DFT results

| compound | method | remark | electronic dielectric constant | static dielectric constant |
|---|---|---|---|---|
| Si0.535C0.296N0.169:H glass (29 at.% H, ρ = 2.510 g/cm³) | r2SCAN+rVV10 | a learned potential made the glass | 5.64 | 9.09 |
| B0.5N0.5:H glass (24 at.% H, ρ = 3.210 g/cm³) | r2SCAN+rVV10 | a learned potential made the glass; the glass is under strong stress | 4.87 | 8.33 |
| amorphous Sb23As17P9Se51 | r2SCAN+rVV10 | a learned potential made the glass | 11.5 | 24.5 |
| hafnium aluminum titanium oxide glass (Hf0.59Al0.34Ti0.07O1.83) | r2SCAN+rVV10 | a learned potential made the glass | 4.00 | 16.3 |
| indium zinc gallium tin oxide glass (In0.4Zn0.4Ga0.1Sn0.1O1.35) | r2SCAN+rVV10 | a learned potential made the glass | 4.33 | 15.5 |
| boron sodium phosphorus oxide glass (B0.68Na0.17P0.15O1.48) | r2SCAN+rVV10 | a learned potential made the glass | 2.25 | 5.00 |
| amorphous Si75Al16B9 oxynitride with 55% N | r2SCAN+rVV10 | a learned potential made the glass | 3.22 | 6.71 |
| lanthanum strontium oxide glass (La0.72Sr0.28O1.36) | r2SCAN+rVV10 | a learned potential made the glass | 4.00 | 21.9 |
| Ge-Se-Si glass (30 at.% Se and 26 at.% Si, balance Ge) | r2SCAN+rVV10 | a learned potential made the glass | 14.6 | 19.5 |
| tin aluminum oxide glass (Sn0.73Al0.27O1.865) | r2SCAN+rVV10 | a learned potential made the glass | 3.98 | 13.3 |
| amorphous Al78Hf22 oxide | r2SCAN+rVV10 | a learned potential made the glass | 3.19 | 11.1 |
| amorphous Si66La34 oxynitride with 26% N | r2SCAN+rVV10 | a learned potential made the glass | 3.46 | 12.5 |
| AlHfON glass (23.6 at.% Al, 18.5 at.% Hf, 29 at.% O and 29 at.% N) | r2SCAN+rVV10 | a learned potential made the glass | 4.65 | 16.1 |
| As-Se-Ge glass (33 at.% Se and 21 at.% Ge, balance As) | r2SCAN+rVV10 | a learned potential made the glass | 9.97 | 12.8 |
| bismuth tellurium oxide glass (Bi0.55Te0.45O1.725) | r2SCAN+rVV10 | a learned potential made the glass | 4.93 | 28.6 |
| BCaAlON glass (27.9 at.% B, 17.8 at.% Ca, 2.4 at.% Al, 29 at.% O and 22.8 at.% N) | r2SCAN+rVV10 | a learned potential made the glass | 3.21 | 10.3 |